Calculated properties

| Compound | Theory | Remark | 0 K thermochemical threshold energy [eV] |
|---|---|---|---|
| the gas-phase ion-pair formation e⁻ + ZrCl(NH2) → Zr(NH2)⁺ + Cl⁻ + e⁻ | B2GP-PLYP-D3(BJ)//ωB97X-D3(BJ) | not checked against measurements; a ground state's spin is unsure | 7.73 |